GaN (wurtzite), Gd content 8.33% of cation sites, biaxially strained (+3%) (0001) film, single Ga₄₄Gd₄N₄₈ SQS, coherent polarization reversal through the layered hexagonal phase by DFT-r2SCAN (remark: not checked against measurements) → transition-state energy for polarization switching, relative to the initial polar state 383.8 meV per formula unit, ΔE(reversed − initial), same dopant site occupancy 0.6 meV per formula unit
Pca2₁ Hf₀.₅Zr₀.₅O₂ with Ga on 12.5% and Nb on 12.5% of the cation sites, zero stress, one Hf₁₂Zr₁₂Ga₄Nb₄O₆₄ SQS supercell, best unconstrained minimum-energy path found for switching 32 f.u. by r2SCAN+rVV10 (remark: not checked against measurements; the saddle is unconfirmed) → transition-state energy for polarization switching, relative to the initial polar state 5.2 meV per formula unit
polar orthorhombic (Pca21) ZrO2 with Nd on 6.25% of the cation sites and compensating vacancies on 1.56% of the O sites, stress-free, one quasi-random Zr30Nd2O63 cell, uniform polarization reversal with the polar and spacer layers swapping roles by DFT-PBEsol (remark: not checked against measurements) → transition-state energy for polarization switching, relative to the initial polar state 32.8 meV per formula unit, ΔE(reversed − initial), same dopant site occupancy 21.1 meV per formula unit, spontaneous polarization Ps (half the switched charge along c) 46.8 μC cm⁻²
AlN (wurtzite), Sc content 25% of cation sites, biaxially strained (+3%) (0001) film, single Al₃₆Sc₁₂N₄₈ SQS, coherent polarization reversal through the layered hexagonal phase by DFT-PBEsol (remark: not checked against measurements) → transition-state energy for polarization switching, relative to the initial polar state 68.4 meV per formula unit, ΔE(reversed − initial), same dopant site occupancy 2.8 meV per formula unit
ZrO₂:Ca (Pca2₁, 3.12% cation-site substitution, 1.56% of O sites vacant for charge balance), (001) thin film, in-plane biaxial strain -1%, one Zr₃₁CaO₆₃ quasirandom supercell, homogeneous ferroelectric switching along the polar/spacer layer-exchange path by HSE06 on r2SCAN+rVV10 geometries (remark: not checked against measurements) → transition-state energy for polarization switching, relative to the initial polar state 41.6 meV per formula unit
GaN (wurtzite), B content 16.7% of cation sites, zero stress, single Ga₄₀B₈N₄₈ SQS, homogeneous polarization switching via the nonpolar h-BN-like phase by DFT-r2SCAN (remark: not checked against measurements) → transition-state energy for polarization switching, relative to the initial polar state 384.8 meV per formula unit, ΔE(reversed − initial), same dopant site occupancy 4.7 meV per formula unit
wurtzite-type AlN with La substituting 25% of the cations in c-axis-oriented columns, stress-free Al₃₆La₁₂N₄₈ supercell, lowest-barrier unconstrained polarization reversal pathway found in 48 f.u. by HSE06 on r2SCAN+rVV10 geometries (remark: not checked against measurements) → transition-state energy for polarization switching, relative to the initial polar state 61.7 meV per formula unit
Zn-Nb co-doped wurtzite GaN with 33.3% Zn and 16.7% Nb on the cation sites, zero stress, one Ga₂₄Zn₁₆Nb₈N₄₈ SQS supercell, best unconstrained minimum-energy path found for switching 48 f.u. by r2SCAN+rVV10 (remark: not checked against measurements) → transition-state energy for polarization switching, relative to the initial polar state 58.4 meV per formula unit
Hf₀.₅Zr₀.₅O₂:Co (Pca2₁, 6.25% cation-site substitution, 3.12% of O sites vacant for charge balance), zero stress, single Hf₁₅Zr₁₅Co₂O₆₂ SQS cell, homogeneous polarization switching with polar and spacer layers interchanged by HSE06 on r2SCAN+rVV10 geometries (remark: not checked against measurements) → transition-state energy for polarization switching, relative to the initial polar state 46.9 meV per formula unit
wurtzite AlN with La on 16.7% of the cation sites, (0001) film at 0% biaxial strain, one quasi-random Al40La8N48 cell, lowest unconstrained path found for polarization reversal in 48 formula units by DFT-PBEsol (remark: not checked against measurements) → transition-state energy for polarization switching, relative to the initial polar state 44.7 meV per formula unit
Ti-substituted Pca2₁ Hf₀.₅Zr₀.₅O₂, 6.25% of cation sites, (001)-oriented film at +2% biaxial strain, single Hf₁₅Zr₁₅Ti₂O₆₄ special quasirandom structure, lowest unconstrained polarization-switching path found for 32 formula units by r2SCAN+rVV10 (remark: not checked against measurements; the path passes a structure below both polar states; its saddle is one of uniform reversal) → transition-state energy for polarization switching, relative to the initial polar state 6.0 meV per formula unit
GaN (wurtzite), Sc content 25% of cation sites, biaxially strained (+2%) (0001) film, single Ga₃₆Sc₁₂N₄₈ SQS, coherent polarization reversal through the layered hexagonal phase by HSE06 on r2SCAN+rVV10 geometries (remark: not checked against measurements) → transition-state energy for polarization switching, relative to the initial polar state 293.0 meV per formula unit
GaN (wurtzite), Nd content 8.33% of cation sites, zero stress, one Ga₄₄Nd₄N₄₈ SQS supercell, best unconstrained minimum-energy path found for switching 48 f.u. by DFT (LDA) (remark: not checked against measurements) → transition-state energy for polarization switching, relative to the initial polar state 95.3 meV per formula unit
Ca-Hf co-doped wurtzite GaN with 16.7% Ca and 16.7% Hf on the cation sites, zero stress, single Ga₃₂Ca₈Hf₈N₄₈ SQS, homogeneous polarization switching via the nonpolar h-BN-like phase by DFT (LDA) (remark: not checked against measurements) → transition-state energy for polarization switching, relative to the initial polar state 218.4 meV per formula unit, ΔE(reversed − initial), same dopant site occupancy -3.0 meV per formula unit, spontaneous polarization Ps (half the switched charge along c) 116.4 μC cm⁻²
Pca2₁ Hf₀.₅Zr₀.₅O₂ with In on 3.12% and Ta on 3.12% of the cation sites, zero stress, single Hf₁₅Zr₁₅InTaO₆₄ SQS cell, homogeneous polarization switching with polar and spacer layers interchanged by DFT-r2SCAN (remark: not checked against measurements; another path to the same state is lower) → transition-state energy for polarization switching, relative to the initial polar state 59.4 meV per formula unit
Ti-substituted Pca2₁ ZrO₂, 6.25% of cation sites, zero stress, one Zr₃₀Ti₂O₆₄ SQS supercell, coherent switching path through the t-phase by r2SCAN+rVV10 (remark: not checked against measurements) → transition-state energy for polarization switching, relative to the initial polar state 37.7 meV per formula unit, ΔE(reversed − initial), same dopant site occupancy 2.6 meV per formula unit, spontaneous polarization Ps (half the switched charge along c) 52.8 μC cm⁻²
wurtzite AlN with Zn on 6.25% of the cation sites and Mo on 2.08% of the cation sites, stress-free, one quasi-random Al44Zn3MoN48 cell, uniform polarization reversal through the layered hexagonal structure by HSE06 on r2SCAN+rVV10 geometries (remark: not checked against measurements) → transition-state energy for polarization switching, relative to the initial polar state 206.4 meV per formula unit
polar orthorhombic (Pca21) HfO2 with Ca on 3.12% of the cation sites and compensating vacancies on 1.56% of the O sites, (001) film at -3% biaxial strain, one quasi-random Hf31CaO63 cell, uniform polarization reversal with oxygen crossing the cation planes, through Pbcm by DFT-r2SCAN (remark: not checked against measurements) → transition-state energy for polarization switching, relative to the initial polar state 137.1 meV per formula unit, ΔE(reversed − initial), same dopant site occupancy -0.1 meV per formula unit, spontaneous polarization Ps (half the switched charge along c) 65.8 μC cm⁻²
polar orthorhombic (Pca21) HfO2 with Al on 6.25% of the cation sites, compensating vacancies on 1.56% of the O sites and uncompensated vacancies on 1.56% of the O sites, stress-free, one quasi-random Hf30Al2O62 cell, lowest unconstrained path found for polarization reversal in 32 formula units by r2SCAN+rVV10 (remark: not checked against measurements; the saddle is unconfirmed; a path that begins at a vacancy wasn't tried) → transition-state energy for polarization switching, relative to the initial polar state 62.4 meV per formula unit
wurtzite AlN with Sc on 37.5% of the cation sites, stress-free, one quasi-random Al30Sc18N48 cell, lowest unconstrained path found for polarization reversal in 48 formula units by DFT (LDA) (remark: not checked against measurements; its saddle is one of uniform reversal) → transition-state energy for polarization switching, relative to the initial polar state 23.7 meV per formula unit
Pca2₁ HfO₂ with Al on 3.12% and Ta on 3.12% of the cation sites, 0 GPa, one Hf₃₀AlTaO₆₄ quasirandom supercell, spatially uniform +P to −P switching, cross-plane oxygen motion through Pbcm by DFT-PBEsol (remark: not checked against measurements) → transition-state energy for polarization switching, relative to the initial polar state 163.6 meV per formula unit, ΔE(reversed − initial), same dopant site occupancy -1.6 meV per formula unit, spontaneous polarization Ps (half the switched charge along c) 70.4 μC cm⁻²
AlN (wurtzite), Gd content 16.7% of cation sites, (0001)-oriented film at +1% biaxial strain, single Al₄₀Gd₈N₄₈ special quasirandom structure, lowest unconstrained polarization-switching path found for 48 formula units by DFT-PBEsol (remark: not checked against measurements) → transition-state energy for polarization switching, relative to the initial polar state 60.9 meV per formula unit
GaN (wurtzite), Y content 16.7% of cation sites, biaxially strained (-2%) (0001) film, single Ga₄₀Y₈N₄₈ SQS, coherent polarization reversal through the layered hexagonal phase by DFT-PBEsol (remark: not checked against measurements) → transition-state energy for polarization switching, relative to the initial polar state 498.4 meV per formula unit, ΔE(reversed − initial), same dopant site occupancy 3.8 meV per formula unit
polar orthorhombic (Pca21) Hf0.5Zr0.5O2 with Ce on 6.25% of the cation sites, (001) film at -1% biaxial strain, one quasi-random Hf15Zr15Ce2O64 cell, uniform polarization reversal with oxygen crossing the cation planes, through Pbcm by HSE06 on r2SCAN+rVV10 geometries (remark: not checked against measurements) → transition-state energy for polarization switching, relative to the initial polar state 171.5 meV per formula unit
polar orthorhombic (Pca21) Hf0.5Zr0.5O2 with Ge on 3.12% of the cation sites and uncompensated vacancies on 3.12% of the O sites, stress-free, one quasi-random Zr16Hf15GeO62 cell, uniform polarization reversal through the tetragonal structure by r2SCAN+rVV10 (remark: not checked against measurements) → transition-state energy for polarization switching, relative to the initial polar state 45.1 meV per formula unit, ΔE(reversed − initial), same dopant site occupancy 29.3 meV per formula unit, spontaneous polarization Ps (half the switched charge along c) 47.9 μC cm⁻²
GaN (wurtzite), Sc content 33.3% of cation sites, biaxially strained (+1%) (0001) film, single Ga₃₂Sc₁₆N₄₈ SQS, coherent polarization reversal through the layered hexagonal phase by r2SCAN+rVV10 (remark: not checked against measurements) → transition-state energy for polarization switching, relative to the initial polar state 265.6 meV per formula unit, ΔE(reversed − initial), same dopant site occupancy 0.7 meV per formula unit
charge-compensated wurtzite Ga₀.₇₅Sc₀.₂₅N with 4.17% of the cation sites and 4.17% of the N sites vacant, zero stress, one Ga₃₄Sc₁₂N₄₆ SQS supercell, best unconstrained minimum-energy path found for switching 48 f.u. by DFT-r2SCAN (remark: not checked against measurements) → transition-state energy for polarization switching, relative to the initial polar state 93.0 meV per formula unit
polar orthorhombic (Pca21) Hf0.5Zr0.5O2 with V on 12.5% of the cation sites and N on 6.25% of the anion sites, stress-free, one quasi-random Hf14Zr14V4O60N4 cell, lowest unconstrained path found for polarization reversal in 32 formula units by DFT-PBEsol (remark: not checked against measurements) → transition-state energy for polarization switching, relative to the initial polar state 43.9 meV per formula unit
ZrO₂:Ba (Pca2₁, 3.12% cation-site substitution, 1.56% of O sites vacant for charge balance), (111)-oriented film at -1% biaxial strain, single Zr₃₁BaO₆₃ special quasirandom structure, lowest unconstrained polarization-switching path found for 32 formula units by DFT (LDA) (remark: not checked against measurements) → transition-state energy for polarization switching, relative to the initial polar state 34.8 meV per formula unit
Hf₀.₅Zr₀.₅O₂:Al (Pca2₁, 6.25% cation-site substitution, 1.56% of O sites vacant for charge balance), (001) film with εxx = εyy = -2% in the film plane, one Hf₁₅Zr₁₅Al₂O₆₃ SQS supercell, all polar units switched together via the tetragonal phase by HSE06 on r2SCAN+rVV10 geometries (remark: not checked against measurements) → transition-state energy for polarization switching, relative to the initial polar state 55.8 meV per formula unit
Al₀.₆₇Sc₀.₃₃N (wurtzite), Y content 8.33% of cation sites, (0001)-oriented film at -1% biaxial strain, single Al₂₈Sc₁₆Y₄N₄₈ special quasirandom structure, lowest unconstrained polarization-switching path found for 48 formula units by DFT-r2SCAN (remark: not checked against measurements) → transition-state energy for polarization switching, relative to the initial polar state 66.7 meV per formula unit
wurtzite ZnO with Mg on 66.7% of the cation sites, (0001) film at +1% biaxial strain, one quasi-random Mg32Zn16O48 cell, uniform polarization reversal through the layered hexagonal structure by DFT-PBEsol (remark: not checked against measurements) → transition-state energy for polarization switching, relative to the initial polar state 83.5 meV per formula unit, ΔE(reversed − initial), same dopant site occupancy -0.3 meV per formula unit